- MoN (space group P63/mmc), C_{i}^{0} defect, 32 atoms/cell: DFT (PBEsol) largest shift of a host atom 0.835 Å